DFT results

Ba$_2$Rh$_4$Ge$_5$ (Cmcm, orthorhombic) by r2SCAN meta-GGA → EFG V$_{zz}$ (Ba) 14.9 ×10²¹ V/m², (V$_{xx}$ − V$_{yy}$)/V$_{zz}$ at the Ba site 0.22, magnitude of the Ba quadrupole coupling constant 84.8 MHz, highest Ba NQR frequency 42.7 MHz
Sr$_2$AuIn$_2$ (C2/m, monoclinic) by r2SCAN meta-GGA → Sr 4d projected DOS at the Fermi level (states/eV per Sr atom) 0.51, Au 5d projected DOS at the Fermi level (states/eV per Au atom) 0.079, In 5s projected DOS at the Fermi level (states/eV per In atom) 0.033, In 5p projected DOS at the Fermi level (states/eV per In atom) 0.82